First-principles data

crystal & space group & system & theory & remark & result \\
\hline
CaPb2SnTe4 & P4/mmm & - & MACE-MPA-0 (machine-learned potential) & - & volume 34 Å3/atom \\
Na2CuGaF6 & C2/m & - & PBEsol+D3(BJ) & - & ε(0) 5 \\
orthorhombic NbRuPdCu & Pmmm & - & r²SCAN & - & DOS within ~0.2 eV of EF 0.256 states/eV per atom; mean magnitude of the group velocity on the Fermi surface 4.633 10⁵ m/s; isotropically averaged Drude plasma energy 3.464 eV; directionally averaged resistivity–mean free path product 24.17 10⁻¹⁶ Ω m² \\
rhombohedral Au2In3Sn & R3m & - & r²SCAN & - & ρph(300 K) in the ab plane 11.80 micro-ohm cm; ρph(300 K) along c 11.55 micro-ohm cm; e-ph coupling constant 0.469; electron mean free path at 300 K 11.47 nm \\
cubic ZrAuAl & F-43m & - & r²SCAN & - & wavenumber of the lowest-lying optical phonon at the Brillouin zone centre (negative if imaginary) 192.8 cm^-1 \\
tetragonal PbGaAlSe4 & P4/nbm & - & LDA & doubtful: it includes the strain energy of another functional's geometry & ΔEf -0.6 eV/atom \\
BeZnTe2 & P-4m2 & +1.5% uniaxial strain along [001], other dimensions held & HSE06 & - & computed energy band gap 2.5 eV \\
monoclinic Bi2Si2O7 & C2/m & - & r²SCAN & - & effective mass of electrons 0.71 m₀ \\
orthorhombic BeCd2Zn2S5 & Imm2 & - & GGA-PBEsol & - & wavenumber of the lowest-lying optical phonon at the Brillouin zone centre (negative if imaginary) 45.29 cm^-1; ε∞ (isotropic average) 6.118; n∞ (orientational average) 2.474 \\
wurtzite MgTe & P63mc & +0.75% equibiaxial strain in (0001) & r²SCAN & - & relative change in the (0001) interplanar spacing -0.607 % \\
V3Pd4 & P6/mmm & - & r²SCAN & - & DOS within ~0.2 eV of EF 0.845 states/eV per atom \\
monoclinic LaNiAl & C2/m & - & AM05 & doubtful: it includes the strain energy of another functional's geometry & ΔEf -0.5 eV/atom \\